Q: What does r²SCAN give for monoclinic Ti₄Nb₂In in No. 12?
A: The field gradient Vzz (Nb) is -0.15 ×10²¹ V/m², the field gradient's asymmetry (Nb) is 0.16, the quadrupole coupling size (Nb) is 1.12 MHz, the highest NQR line (Nb) is 0.187 MHz, the field gradient Vzz (In) is 11.9 ×10²¹ V/m² and the field gradient's asymmetry (In) is 0.26.

Q: What does r²SCAN give for CrNi14Ga in P4/mmm?
A: The volume is 10.8 Å³/atom.

Q: What does r²SCAN give for orthorhombic La₂Pt₃Au₄ in No. 69?
A: The interband ε2 (3 eV) is 12 and the interband ε2 (5 eV) is 8.5.

Q: What does r²SCAN give for orthorhombic NaCm(CO₃)₂ in No. 26?
A: The sizes of spin moments (with spin-orbit coupling, Cm) is 6.37 μB.

Q: What does r²SCAN give for tetragonal SrPd₂GeSi in No. 129?
A: The elastic constant (C11) is 154 GPa, the elastic constant (C12) is 56.4 GPa, the elastic constant (C13) is 87.8 GPa, the elastic constant (C33) is 136 GPa, the elastic constant (C44) is 47.6 GPa and the elastic constant (C66) is 26.1 GPa.

Task: estimate the r²SCAN+rVV10 result for monoclinic AgBiAuTe₃ in No. 11.
Answer: plasma frequency 3.32 eV, rms Fermi velocity 5.35 ×10⁵ m/s, resistivity times mean free path 26.0 ×10⁻¹⁶ Ω m², lowest plasma frequency 2.70 eV, highest plasma frequency 3.71 eV and resistivity times mean free path along best axis 21.7 ×10⁻¹⁶ Ω m²

Q: What does r²SCAN+U+rVV10 give for triclinic C₆H₂₀CoN₂O₁₂ in No. 2?
A: The nearest neighbours (H–O) is 0.97 Å, the nearest neighbours (N–H) is 1.03 Å, the nearest neighbours (H–C) is 1.09 Å, the nearest neighbours (C–O) is 1.25 Å and the nearest neighbours (Co–O) is 2.05 Å.

Task: estimate the r²SCAN+rVV10 result for triclinic C₁₅H₁₉ClN₂OS in No. 2.
Answer: mean Bader charge (C) 0.20 e, mean Bader charge (H) 0.06 e, mean Bader charge (O) -1.21 e, mean Bader charge (N) -1.27 e, mean Bader charge (S) -0.07 e and mean Bader charge (Cl) -0.25 e

Q: What does r²SCAN give for monoclinic BiScO₃ in No. 14?
A: The field gradient Vzz (Bi) is -37.6 ×10²¹ V/m², the field gradient's asymmetry (Bi) is 0.90, the quadrupole coupling size (Bi) is 384 MHz, the highest NQR line (Bi) is 59.6 MHz, the field gradient Vzz (Sc) is -2.75 ×10²¹ V/m² and the field gradient's asymmetry (Sc) is 0.58.

Q: What does r²SCAN give for tetragonal BaCu₂F₈ in No. 97?
A: The density is 3.87 g/cm³.

Q: What does r²SCAN+rVV10 give for monoclinic BaAgAuGeS₄ in No. 5?
A: The electrons per atom (filled shells, Ge 4s) is 1.2, the band centre from the valence band top (filled shells, Ge 4s) is -11.37 eV, the electrons per atom (filled shells, Ge 4p) is 2.2, the electrons per atom (filled shells, S 3p) is 4.8 and the band centre from the valence band top (filled shells, S 3p) is -3.85 eV.

Q: What does r²SCAN+rVV10 give for monoclinic C₆H₁₀N₈O₁₂Sr in No. 15?
A: The nearest neighbours (O–H) is 0.97 Å, the nearest neighbours (C–H) is 1.08 Å, the nearest neighbours (O–N) is 1.22 Å, the nearest neighbours (C–N) is 1.33 Å and the nearest neighbours (Sr–O) is 2.63 Å.

Task: estimate the r²SCAN result for rhombohedral Sr₄Zn₂In in No. 166.
Answer: shear modulus 13.2 GPa, Young's modulus 32.7 GPa, Poisson ratio 0.24, density 4.05 g/cm³, hydrostatic bulk modulus 21.0 GPa and universal anisotropy index 0.23

Task: estimate the r²SCAN result for Ac3AuO6 in P2/m.
Answer: elastic constant (C11) 182 GPa, elastic constant (C12) 88.6 GPa, elastic constant (C13) 89.8 GPa, elastic constant (C22) 248 GPa, elastic constant (C23) 58.3 GPa and elastic constant (C33) 160 GPa

Q: What does r²SCAN give for orthorhombic YB in No. 62?
A: The elastic constant (C11) is 136 GPa, the elastic constant (C12) is 39.9 GPa, the elastic constant (C13) is 55.9 GPa, the elastic constant (C22) is 240 GPa, the elastic constant (C23) is 20.3 GPa and the elastic constant (C33) is 159 GPa.

Q: What does r²SCAN give for tetragonal CaCu₂Zn₂ in No. 139?
A: The absorption of a small sphere in water (400 to 700 nm) is 29 μm²/μm³ and the absorption of a small sphere in water (700 to 1350 nm) is 2.6 μm²/μm³.

Task: estimate the r²SCAN result for La3Pt3Ga in C2/m.
Answer: states at the Fermi level per eV per atom of its element (La 5d) 0.86, states at the Fermi level per eV per atom of its element (La 4f) 0.094, states at the Fermi level per eV per atom of its element (Pt 5d) 0.15, states at the Fermi level per eV per atom of its element (Ga 4s) 0.061 and states at the Fermi level per eV per atom of its element (Ga 4p) 0.54

Q: What does r²SCAN give for orthorhombic TmPtSi in No. 62?
A: The states at the Fermi level per eV per atom of its element (Tm 5d) is 0.45, the states at the Fermi level per eV per atom of its element (Pt 5d) is 0.21 and the states at the Fermi level per eV per atom of its element (Si 3p) is 0.34.

Task: estimate the r²SCAN+rVV10 result for trigonal CuTaNbS₄ in No. 156.
Answer: mean Bader charge (Cu) 0.54 e, mean Bader charge (Ta) 1.78 e, mean Bader charge (Nb) 1.56 e and mean Bader charge (S) -0.97 e

Q: What does r²SCAN shifted to the HSE06 gap give for tetragonal Ga₂PoS₄ in No. 87?
A: The refractive index at 589 nm (across c) is 2.95 and the refractive index at 589 nm (along c) is 2.43.

Q: What does r²SCAN give for hexagonal Rb₃Co₂H₉ in No. 194?
A: The field gradient Vzz (Co) is 0.23 ×10²¹ V/m², the field gradient's asymmetry (Co) is 0.00, the quadrupole coupling size (Co) is 2.36 MHz and the highest NQR line (Co) is 0.506 MHz.

Task: estimate the r²SCAN+rVV10 result for C11H9N5O in P21.
Answer: electron density of states mass 3.6 m_e, effective density of conduction states at 300 K 1.7e+20 per cm³, distance to the next conduction band 0.00 eV, hole mass 2.8 m_e, hole density of states mass 4.1 m_e and effective density of valence states at 300 K 2.1e+20 per cm³

Q: What does r²SCAN+rVV10 give for monoclinic ordered Rb₀.₂₅K₀.₇₅I in No. 13?
A: The energy above hull is 2 meV/atom, the cohesive energy is 2.87 eV/atom, the density is 3.32 g/cm³ and the formation energy with spin-orbit coupling is -1.682 eV/atom.

Q: What does r²SCAN give for tetragonal ordered CaNi₂Ge₀.₅Si₁.₅ in No. 115?
A: The field gradient Vzz (Ca) is 1.07 ×10²¹ V/m², the field gradient's asymmetry (Ca) is 0.20, the quadrupole coupling size (Ca) is 1.06 MHz, the highest NQR line (Ca) is 0.226 MHz, the field gradient Vzz (Ge) is -9.57 ×10²¹ V/m² and the field gradient's asymmetry (Ge) is 0.00.